DFT results

Y2AuS (Cmcm) / DFT-r2SCAN / imaginary part of the dielectric constant due to interband transitions at 0.5 eV: 74 / imaginary part of the dielectric constant due to interband transitions at 0.75 eV: 36 / imaginary part of the dielectric constant due to interband transitions at 1 eV: 22 / imaginary part of the dielectric constant due to interband transitions at 1.25 eV: 17 / imaginary part of the dielectric constant due to interband transitions at 1.5 eV: 13 / imaginary part of the dielectric constant due to interband transitions at 2 eV: 11
Zr2Pd4Pt (C2/m) / DFT-r2SCAN / imaginary part of the dielectric constant due to interband transitions at 0.5 eV: 46 / imaginary part of the dielectric constant due to interband transitions at 0.75 eV: 39 / imaginary part of the dielectric constant due to interband transitions at 1 eV: 25 / imaginary part of the dielectric constant due to interband transitions at 1.25 eV: 20 / imaginary part of the dielectric constant due to interband transitions at 1.5 eV: 20 / imaginary part of the dielectric constant due to interband transitions at 2 eV: 17
BaPt2InSn (#11) / DFT-r2SCAN / imaginary part of the dielectric constant due to interband transitions at 3 eV: 7.9 / imaginary part of the dielectric constant due to interband transitions at 5 eV: 6.0
Fe6CoGe (R-3m) / DFT-r2SCAN / imaginary part of the dielectric constant due to interband transitions at 0.5 eV: 48 / imaginary part of the dielectric constant due to interband transitions at 0.75 eV: 42 / imaginary part of the dielectric constant due to interband transitions at 1 eV: 40 / imaginary part of the dielectric constant due to interband transitions at 1.25 eV: 34 / imaginary part of the dielectric constant due to interband transitions at 1.5 eV: 22 / imaginary part of the dielectric constant due to interband transitions at 2 eV: 19
TaIrB3 (#63) / DFT-r2SCAN / imaginary part of the dielectric constant due to interband transitions at 3 eV: 17 / imaginary part of the dielectric constant due to interband transitions at 5 eV: 9.4
CaScAu4Zn2 (#166) / DFT-r2SCAN / imaginary part of the dielectric constant due to interband transitions at 3 eV: 6.0 / imaginary part of the dielectric constant due to interband transitions at 5 eV: 6.5
Ti2Ni4GaAl (P-3m1) / DFT-r2SCAN / imaginary part of the dielectric constant due to interband transitions at 3 eV: 21 / imaginary part of the dielectric constant due to interband transitions at 5 eV: 6.3
Ca4AgGa (#15) / DFT-r2SCAN / imaginary part of the dielectric constant due to interband transitions at 3 eV: 2.7 / imaginary part of the dielectric constant due to interband transitions at 5 eV: 3.3